DFT results

According to PBEsol, AlCd (P-3m1, #164) (4 + 4 superlattice) has a ρ of 6.082 g/cm^3, an average distance from each atom to its closest neighbor of 2.880 Å, a length of lattice vector a of 2.890 Å, a lattice parameter c of 21.05 Å, a mean interatomic distance between cadmium and its 12 nearest neighbouring atoms of 3.090 Å and a mean interatomic distance between aluminum and its 12 nearest neighbouring atoms of 2.918 Å.
According to LAK, MoRu3Cu2 (P4/mmm) (remark: doubtful: it includes the strain energy of another functional's geometry) has a ΔEf of 0.32 eV atom⁻¹.
According to PBEsol, C4SiTa2W (P3m1, #156) has an electronic density of states near the Fermi level (within about 0.2 eV) of 0.487 states/eV per atom, a modulus of rigidity (Hill average) of 64.37 GPa, an E_VRH of 176.4 GPa, a stiffness matrix element C11 of 317.8 GPa, a stiffness matrix element C12 of 158.1 GPa and a stiffness matrix element C13 of 176.2 GPa.
At the HSE06 level, ScIn3Se6 (R3) (on the lattice of ScIn3S6) shows a calculated minimum direct band gap of 2.026 eV.